compound, symmetry, expt., functional, remark, result
SrSb, No. 194, -, GGA-PBEsol, -, shear modulus (Hill average) 18.66 GPa; Young's modulus (Hill average) 47.78 GPa; elastic constant C11 56.74 GPa; elastic constant C12 32.51 GPa; elastic constant C13 19.37 GPa; elastic constant C33 70.16 GPa
NaAgTe, Cmme, -, GGA-PBEsol, -, volume 30.4 Å³ per atom
TiCuB, No. 164, -, GGA-PBEsol, -, lowest optical phonon at the zone centre (negative if imaginary) 97.13 cm⁻¹
DyRh2PtB, No. 123, -, r²SCAN, -, magnetic moment 0.99 μB per atom
TiN, No. 160, "TiN (cubic, Fm-3m): density 5.4 g/cm³ (293 K)", r²SCAN, -, lattice constant a 2.944 Å; lattice constant c 15.34 Å; density 5.354 g/cm³; mean distance to the nearest neighbour 2.092 Å
TiV3NiZn, No. 139, -, HSE, doubtful: the cell and its end members may not have kept one structure, energy of mixing from Ti4NiZn and V4NiZn in the P4/mmm structure 60.43 meV/atom
MoTeS4, P2/m, -, r2SCAN+rVV10, -, density of states within about 0.2 eV of the Fermi level 0.175 states/eV per atom; spin polarisation near the Fermi level 99.72 %; largest spin moment on one atom 1.752 μB
TiNbCo2NiAl, No. 12, -, GGA-PBEsol, -, volume 12.7 Å³ per atom
TiPt2S2Se4, Cm, -, BEEF-vdW, -, volume 23.3 Å³ per atom
TiSSe, No. 164, -, r2SCAN+D3(BJ), -, lowest optical phonon at the zone centre (negative if imaginary) 32.21 cm⁻¹
Y2TeSe, P4mm, -, GGA-PBEsol, -, phonon-limited resistivity at 300 K 36.9 μΩ cm
TaRu3Al2, No. 123, -, HSE, -, theoretical band gap 0.00 eV